1. CsCl-type RhMn: SOGGA11 (remark: without LO-TO splitting) highest Γ-point phonon frequency 205 1/cm
2. Hg2MnZnS2Se2 (P1), +1.5% biaxial strain in the (001) plane: DFT-PBEsol highest phonon frequency at q = 0 for the cell used in the calculation 281.2 1/cm, highest spin moment of any atom 4.088 Bohr magnetons, strain-induced change in total energy 2.928 meV per atom, half-trace of the in-plane stress tensor (compression negative) 1.302 GPa
3. BiNbO4 (I41/amd): DFT-PBEsol bulk modulus B 122 GPa
4. Ta<sub>2</sub>CrIr (P4/mmm), (001) plane strained biaxially by -3.6%: DFT-r2SCAN unit-cell parameter a 3.023 Å, length of lattice vector c 6.534 Å, crystal density 16.85 g/cm^3, average distance from each atom to its closest neighbor 2.650 Å, shortest Ta–X distance (X in the first shell) 2.608 Å, longest Ta–X distance (X = first-shell neighbor) 3.548 Å